Computed values

With r²SCAN+rVV10, we obtain for Sr₂Pt₃AuBi₄ (P4̄m2, tetragonal) a gold electric field gradient (V_zz) of -5.41 ×10²¹ V/m² and an asymmetry parameter η of the Au EFG tensor of 0.00. Calculations on C₃H₄LiN₇O (P1̄, triclinic) (at 300 K) with r²SCAN+rVV10 yield a cutoff frequency for 50% of the phonon heat transport in 100 nm grains of 68 cm⁻¹ and a cutoff frequency for 90% of the phonon heat transport in 100 nm grains of 141 cm⁻¹.